Simulation summary

We ran r2SCAN molecular dynamics on the recoil ejection of OH from the surface of α-cristobalite SiO2(101) with 4.9 single silanols per nm² (kick along the outward normal to the group OH as a whole, which has 1 O-Si bond to the surface and whose O lies 0.18 Å below the highest atom, 1.63 nm² cell at 0 K, one trajectory after a recoil of 7.357 eV) and found that its greatest force pulling the OH back is 4.60 eV/Å, its rise of the OH at the greatest force is 0.53 Å, its angle of its flight from the normal (as the OH comes clear) is 30 degrees, its kinetic energy of its lateral motion (as the OH comes clear) is 0.17 eV, its kinetic energy of its rotation and vibration (as the OH comes clear) is 0.00 eV and its kinetic energy of the slab (as the OH comes clear) is 0.27 eV.